First-principles data

crystal & case & functional & remark & result \\
\hline
a-Si$_3$N$_4$ slab terminated by NH$_2$ (4.3 nm⁻²) and NH (4.3 nm⁻²) & reaction [C2HN3]H* + RuO4 → [C2HN3]ORuO2(OH)* at a full inhibitor layer of 1,2,4-triazole (bound by triazole + NH2* → C2H2N3* + NH3; 3.4 per nm²), simulation cell cross-section 1.16 nm² & r²SCAN+rVV10 & one patch of a glass that a learned potential made; the slab has a lower form & interatomic distance between the reacting hydrogen and oxygen atoms at the transition state 1.50 angstrom; interatomic distance between the reacting carbon and oxygen atoms at the transition state 1.77 angstrom; interatomic distance between the reacting carbon and hydrogen atoms at the transition state 1.17 angstrom \\
methylated amorphous SiO2 (a model of SiOCH), with 2.8 Si-CH3 and 1.4 OH per nm² & reaction C-H* + RuO4 → C-(RuO4·H)* at a full inhibitor layer of acetic acid (bound by AcOH + OH* → C2H3O2* + H2O; 0.7 per nm²), 1.45 nm² cell & r²SCAN+rVV10 & one patch of a glass that a learned potential made; the slab may have a lower form & interatomic distance between the reacting hydrogen and oxygen atoms at the transition state 1.13 angstrom; interatomic distance between the reacting oxygen and carbon atoms at the transition state 2.29 angstrom; interatomic distance between the reacting carbon and hydrogen atoms at the transition state 1.46 angstrom \\
Cu2O(100) with 5.6 bridging OH per nm² (a model of copper's native oxide) & reaction Ru(EtCp)2 → C14H17Ru* + H* (by C-H scission, and then H2O leaves to the gas; Ru(EtCp)2 = bis(ethylcyclopentadienyl)ruthenium) at a full inhibitor layer of aniline (bound by aniline + OH* → C6H6N* + H2O; 4.2 per nm²), less one molecule per cell,, 1.43 nm² cell & r²SCAN+rVV10 & an unconfirmed saddle & interatomic distance between the reacting hydrogen and oxygen atoms at the transition state 1.30 angstrom; interatomic distance between the reacting carbon and copper atoms at the transition state 1.94 angstrom; interatomic distance between the reacting carbon and hydrogen atoms at the transition state 1.38 angstrom; interatomic distance between the reacting oxygen and copper atoms at the transition state 2.73 angstrom \\
hydroxylated m-ZrO$_2$(-111) with 4.5 × 10¹⁴ bridging OH/cm² & reaction [C4H10O3P]H* + MoO2Cl2 → [C4H10O3P]MoOCl2(OH)* at a full inhibitor layer of butylphosphonic acid (bound by BuPO3H2 + OH* → PC4H10O3* + H2O; 4.5 per nm²), less one molecule per cell,, simulation cell cross-section 1.33 nm² & r²SCAN+rVV10 & an unconfirmed saddle; the reference layer relaxed to a lower form & min of the two reacting H-O distances at the TS 1.12 angstrom; longer of the two H-O distances involved in the reaction at the transition state 1.35 angstrom; interatomic distance between the reacting molybdenum and oxygen atoms at the transition state 2.28 angstrom \\
amorphous Al2O3 with 7.2 OH per nm² & reaction O-H* + AlMe2(OiPr) → O-AlMe2* + iPrOH (AlMe2(OiPr) = isopropoxodimethylaluminium) at a full inhibitor layer of bis(dimethylamino)dimethylsilane (bound by SiMe2(NMe2)2 + H* → SiC4H12N* + C2H7N; 1.8 per nm²), less one molecule per cell,, 1.11 nm² cell & r²SCAN+rVV10 & one patch of a glass that a learned potential made; the slab has a lower form & TS H–O distance (reacting, shortest of 4) 1.00 angstrom; longest reacting H–O bond distance in the transition-state structure, of 4 1.61 angstrom; min of the two reacting Al-O distances at the TS 1.78 angstrom; longer of the two Al-O distances involved in the reaction at the transition state 1.91 angstrom \\
a-Ta$_2$O$_5$ with a surface OH coverage of 4.7 per nm² & reaction O-H* + MoO2Cl2 → O-MoOCl2(OH)* at a full inhibitor layer of trimethoxy(propyl)silane (bound by Si(nPr)(OMe)3 + H* → SiC5H13O2* + CH4O; 1.6 per nm²), simulation cell cross-section 1.27 nm² & r²SCAN+rVV10 & one patch of a glass that a learned potential made; the slab has a lower form & min of the two reacting H-O distances at the TS 1.15 angstrom; longer of the two H-O distances involved in the reaction at the transition state 1.30 angstrom; interatomic distance between the reacting molybdenum and oxygen atoms at the transition state 2.12 angstrom \\
a-HfO$_2$ with a surface OH coverage of 6.7 per nm² & reaction O-H* + Hf(OtBu)4 → O-Hf(OtBu)3* + tBuOH (Hf(OtBu)4 = tetrakis(tert-butoxo)hafnium) at a full inhibitor layer of bis(dimethylamino)dimethylsilane (bound by SiMe2(NMe2)2 + H* → SiC4H12N* + C2H7N; 1.7 per nm²), simulation cell cross-section 1.19 nm² & r²SCAN+rVV10 & a surface atom is drawn up, over an unknown barrier; an unconfirmed saddle; one patch of a glass that a learned potential made & min of the two reacting H-O distances at the TS 0.96 angstrom; longer of the two H-O distances involved in the reaction at the transition state 1.96 angstrom; min of the two reacting Hf-O distances at the TS 1.97 angstrom; longer of the two Hf-O distances involved in the reaction at the transition state 3.09 angstrom \\
TiN (100), bare & reaction [C4H10O3Si]H* + MoO2Cl2 → [C4H10O3Si]MoOCl2(OH)* at a full inhibitor layer of butyltrihydroxysilane (bound by Si(nBu)(OH)3 → SiC4H11O3* + ½ H2; 5.6 per nm²), simulation cell cross-section 1.78 nm² & r²SCAN+rVV10 & - & min of the two reacting H-O distances at the TS 0.98 angstrom; longer of the two H-O distances involved in the reaction at the transition state 1.73 angstrom; interatomic distance between the reacting molybdenum and oxygen atoms at the transition state 2.75 angstrom \\